vdW-DF2 gives V₂S₃Se (space group P3m1, trigonal) a formation energy of -0.89 eV/atom.